Computed values

phenacite-type germanium(IV) nitride, [1-100]–[11-20] shear strain: +1.2% by DFT (r2SCAN) -> energy relative to the unstrained cell 0.431 meV/atom, shear stress 0.935 GPa
ZnMn3C (Pm-3m, #221), (110) biaxial strain, ε = +2.4% by MACE-MPA-0 (machine-learned potential) -> energy relative to the unstrained cell 11.69 meV/atom, mean in-plane stress, positive in tension 6.552 GPa
InGaBP3 (P63mc), -2% biaxial strain in the (0001) plane by r²SCAN+rVV10 -> energy relative to the unstrained cell 9.220 meV/atom, mean in-plane stress, positive in tension -4.066 GPa
Zn3CdSe2Te2 (Pm, #6), (010) biaxial strain, ε = -1.2% by SOGGA -> energy relative to the unstrained cell 2.501 meV/atom, mean in-plane stress, positive in tension -1.172 GPa
Ag2HgGeS2Te2 (C2), -1.5% uniaxial strain along [010] by DFT (r2SCAN) -> energy relative to the unstrained cell 0.450 meV/atom, uniaxial stress, positive in tension -0.346 GPa
In3AlNP3 (Cm, #8), [100]–[010] shear strain: +1.2% by DFT (PBEsol) -> energy relative to the unstrained cell 0.276 meV/atom, shear stress 0.349 GPa
CsKBe2Br6 (Cm), -1.5% biaxial strain in the (100) plane by DFT (PBEsol) -> energy relative to the unstrained cell 1.707 meV/atom, mean in-plane stress, positive in tension -0.605 GPa
silicon ditelluride (SiTe2) (Ibam, #72), (001) biaxial strain, ε = +0.75% by rVV10 -> energy relative to the unstrained cell 0.306 meV/atom, mean in-plane stress, positive in tension 0.204 GPa
α-germanium monotelluride, [0001]–[1-100] shear strain: +1.5% by DFT (r2SCAN) -> energy relative to the unstrained cell 0.523 meV/atom, shear stress 0.385 GPa
Sb2Se2Te (R3m, #160), uniaxial strain ∥ [1-100]: +2.4% by r²SCAN+D3(BJ) -> energy relative to the unstrained cell 3.324 meV/atom, uniaxial stress, positive in tension 1.526 GPa
silver aluminum diselenide (AgAlSe2) (P-4m2, #115), (001) biaxial strain, ε = +0.75% by DFT (PBEsol) -> energy relative to the unstrained cell 0.495 meV/atom, mean in-plane stress, positive in tension 0.435 GPa
CdMgO2 (R-3m, #166), (0001) biaxial strain, ε = +1.6% by PBEsol+D3(BJ) -> energy relative to the unstrained cell 4.492 meV/atom, mean in-plane stress, positive in tension 4.275 GPa
CsCl-type iron monosilicide, (110) biaxial strain, ε = +1% by CHGNet 0.3.0 (machine-learned potential) -> energy relative to the unstrained cell 1.568 meV/atom, mean in-plane stress, positive in tension 2.230 GPa
Ga2CuAgO4 (P-6m2, #187), (0001) biaxial strain, ε = -3.6% by DFT (PBEsol) -> energy relative to the unstrained cell 29.90 meV/atom, mean in-plane stress, positive in tension -12.52 GPa
Pt2SnHfSe8 (P2/m, #10), uniaxial strain ∥ [100]: +2.4% by rVV10 -> energy relative to the unstrained cell 3.402 meV/atom, uniaxial stress, positive in tension 1.852 GPa
TiSi4TaC6 (P3m1, #156), (10-10) biaxial strain, ε = +2.4% by DFT (r2SCAN) -> energy relative to the unstrained cell 18.32 meV/atom, mean in-plane stress, positive in tension 10.36 GPa